ScCoBN in P4/nmm, (100) surface, 4.9 Å film / DFT-r2SCAN / density of states within about 0.2 eV of the Fermi level: 0.568 states/eV per atom
tetragonal SrHfO3 in I4/mcm / PBEsol+SOC / calculated widest gap near the Fermi level: 3.914 eV / calculated gap between filled and empty levels: 3.914 eV [experiment: SrHfO3 (cubic perovskite, Pm-3m): band gap = 6.1 eV]
BaPt2GeBi in P21/m, #11, (100)-oriented surface, 9.5 Å film / r2SCAN+SOC / density of states within about 0.2 eV of the Fermi level: 0.529 states/eV per atom
La4SnPbO10 in P2/m / DFT (LDA) / hole mass (harmonic mean over directions): 1.757 m_e
ordered In0.5Al0.5I2 in P21/m, #11, neutral iodine monovacancy (site 1 of 6), 24-atom cell / r2SCAN+rVV10 / net spin moment of the cell: 1 μB / largest spin moment on one atom: 0.223 μB
Sr2SnSb2 in P4/mbm, (100) surface, 8.2 Å film / DFT-HSE06 / density of states within about 0.2 eV of the Fermi level: 0.459 states/eV per atom
CuPN2 in I-42d, #122, substitutional rhenium on the phosphorus site, 1 in 10 / DFT-HSE06 / lattice constant a: 4.483 Å / lattice constant c: 7.858 Å / mean distance from the doped site to its 4 nearest neighbours: 1.898 Å / change in volume per atom: 2.786 %
Sr6Rh2Ag in P-31m, #162, (11-20)-oriented surface, 3.7 Å film / DFT-HSE06 / calculated band gap: 0.0 eV
RhCo2Ni3Al6 in Amm2, #38, neutral cobalt antisite on the aluminum site (next to 6 Al, 4 Co, 2 Ni and 2 Rh), 24-atom cell, from the pure elements / DFT-HSE06 (remark: doubtful: it includes the strain energy of another functional's geometry) / defect formation energy: -0.4 eV
Mg4VO5 in I4/m, #87 / rMS-RPBEl (remark: not the ground state) / calculated band gap: 1.1 eV
MgIrO4 in P21/c, #14 / DFT-PBEsol (remark: without LO-TO splitting) / top optical phonon: 734 cm⁻¹
Mo2Rh3Co3 in P-6m2, neutral Co-on-Mo antisite (site 2 of 2), 24-atom cell / DFT-r2SCAN / mean outward shift of the defect site's first shell of neighbours: -0.016 Å / largest shift of a host atom: 0.032 Å
Hf2VPt in P4/mmm, #123 / DFT-PBEsol / energy of formation: -0.5 eV per atom
TiPt3Si6 in P3m1, #156, (11-20)-oriented surface, 7.6 Å film / DFT-PBEsol / work function: 4.8 eV
Sc3Ru3Ge2Si in P-62m, (10-10) surface, 6.0 Å film / r2SCAN+SOC / work function: 3.9 eV
beta-KP2SbSe6 in P21, neutral Se vacancy (site 3 of 6), 40-atom cell, from the pure elements / DFT-PBEsol / defect formation energy: 0.8 eV